Compound & Space group & System & Functional & Result \\
\hline
Mg2GeSiO6 & Cc & - & DFT-PBEsol & shear sound speed (polycrystalline) 4.305 km/s; Debye temperature (elastic) 648.4 K \\
HgCu8 & I4/mmm & - & DFT-HSE06 & E_f 0.0 eV/atom \\
monoclinic MgCu₂Cl₆ & C2/m, #12 & - & DFT-r2SCAN & largest single-site spin moment (m_max) 0.602 μ_B \\
trigonal AuSnSb & P3m1, #156 & - & DFT-PBEsol & E_f -0.1 eV/atom \\
Ag3InAl2Se6 & I-4 & at 6 GPa & DFT-r2SCAN & average volume per atom 24 A^3/atom \\
orthorhombic Cd₄MgZnSe₄Te₂ & Pmm2, #25 & at 3 GPa & LAK & theoretical E_g (direct) 1.584 eV \\
cubic TaO₂ & Fm-3m, #225 & - & DFT-r2SCAN & DOS within ~0.2 eV of E_F 1.454 states/eV per atom; average Fermi velocity 1.776 10⁵ m/s; ΔE relative to the rutile structure 290.8 meV/atom \\
ZnTe & P63/mmc & started as NiAs type & DFT-PBEsol & DOS within ~0.2 eV of E_F 0.288 states/eV per atom; average Fermi velocity 5.673 10⁵ m/s; energy relative to the P63/mmc phase 40.55 meV/atom \\